With LAK, we obtain for ordered Ga$_{0.25}$Sc$_{0.75}$N (No. 6) a calculated energy gap of 1.79 eV. Calculations on a (11-20) slab of 3R-copper indium oxide (8.4 Å film) with r²SCAN yield an IP of 4.47 eV. With PBEsol, we obtain for MgHgO2 (P3m1) a mean atomic volume of 14.4 Å^3/atom. Calculations on Ba3Ti2SnO9 (Cmmm) with r²SCAN yield a calculated energy gap of 2.58 eV. With LDA, we obtain for a (11-20) slab of NiAs-type chromium monoantimonide (4.0 Å film) a workfunction of 5.14 eV. With PBE, we obtain for a substitutional aluminum impurity at the germanium site in CdGeN$_2$ (cadmium germanium nitride) (No. 156) (under +1% of biaxial strain in the (0001) plane (on the ordered crystal's own axes), 25% Al) a DOS within ~0.4 eV of E$_F$ of 0.232 states/eV per atom. With LDA, we obtain for an atomically thin sheet of WTe$_2$ (tungsten(IV) telluride) (No. 160) (4 layers) (remark: doubtful) an electron affinity χ of 4.02 eV. With EAM (force field), we obtain for a (111) slab of Fe (elemental iron) (No. 225) (9.8 Å film) an E$_{surf}$ of 1.43 J/m2. In experiments on Fe (phase not stated), the mean surface energy is 2.1 J/m² (generally measured just below melting point). Calculations on an atomically thin sheet of ordered SnS$_{0.25}$Se$_{1.75}$ (No. 6) (1 layer) with r²SCAN+D3(BJ)-ATM (remark: doubtful) yield an IP of 6.37 eV. With r²SCAN, we obtain for ordered ZnSe$_{0.5}$S$_{0.5}$ (No. 115) a cell length a of 3.908 angstrom and a c of 5.525 angstrom. With LDA, we obtain for a (110) slab of BeFeCoSi (No. 216) (3.8 Å film) (remark: doubtful) a workfunction of 5.20 eV. Calculations on the (11-20) surface of Ta2CAl (R-3m) (4.6 Å film) with MS2 (remark: doubtful: it includes the strain energy of another functional's geometry) yield an E$_{surf}$ of 2.76 J/m2.